| Compound | Symmetry | System | Theory | Remark | Result |
|---|---|---|---|---|---|
| ScZnAlO₄ | R3m, rhombohedral | -3.6% uniaxial deformation along [0001], cell otherwise fixed | rigid-ion Morse (force field) | - | energy relative to the unstrained cell 13.54 meV/atom; uniaxial stress, positive in tension -11.65 GPa |
| BaWSe₄ | I4₁/amd, tetragonal | (001) in-plane biaxial strain of +2%, no out-of-plane cell relaxation | PBEsol | - | energy relative to the unstrained cell 3.754 meV/atom; mean in-plane stress, positive in tension 0.789 GPa |
| Bi₄As₂Se₃ | P-3m1, trigonal | -3% uniaxial deformation along [1-100], cell otherwise fixed | SevenNet-l3i5+D3(BJ) (machine-learned potential) | - | energy relative to the unstrained cell 6.922 meV/atom; uniaxial stress, positive in tension -2.821 GPa |
| In2Ga2SSe3 | Pm | -2% biaxial strain in the (001) plane | rVV10 | - | energy relative to the unstrained cell 5.948 meV/atom; mean in-plane stress, positive in tension -1.808 GPa |
| Li2O | Pnma | -1.2% biaxial strain in the (001) plane | r²SCAN | - | energy relative to the unstrained cell 1.365 meV/atom; mean in-plane stress, positive in tension -2.462 GPa |
| SrNiTeO₆ | P312, trigonal | under biaxial strain of +3.6% in the (0001) plane | SevenNet-0+D3(BJ) (machine-learned potential) | - | energy relative to the unstrained cell 19.08 meV/atom; mean in-plane stress, positive in tension 5.904 GPa |
| In₂GaAlSe₄ | C2, monoclinic | under biaxial strain of +3% in the (001) plane | PET-MAD-S 1.6 (machine-learned potential) | doubtful: it relaxed to a cell whose proportions differ from the given one's by over 8% | energy relative to the unstrained cell 6.516 meV/atom; mean in-plane stress, positive in tension 1.133 GPa |
| PdTeO₃ | P2₁/m, monoclinic | under biaxial strain of -0.5% in the (001) plane | rVV10 | - | energy relative to the unstrained cell 0.111 meV/atom; mean in-plane stress, positive in tension -0.228 GPa |
| magnesium selenide | P4₂/mnm, tetragonal | under biaxial strain of +0.8% in the (100) plane | CHGNet 0.3.0 (machine-learned potential) | - | energy relative to the unstrained cell -2.893 meV/atom; mean in-plane stress, positive in tension 0.294 GPa |
| rock-salt YN | Fm-3m | +1.5% uniaxial strain along [001] | optB88-vdW | - | energy relative to the unstrained cell 2.812 meV/atom; uniaxial stress, positive in tension 4.131 GPa |
| CdZn₃Se₂Te₂ | R3m, rhombohedral | under uniaxial strain of +0.75% in the [11-20] direction | PET-OMat-S (machine-learned potential) | - | energy relative to the unstrained cell 0.254 meV/atom; uniaxial stress, positive in tension 0.386 GPa |
| ZnO | R3m | +1.5% uniaxial strain along [0001] | r²SCAN | - | energy relative to the unstrained cell 1.246 meV/atom; uniaxial stress, positive in tension 2.432 GPa |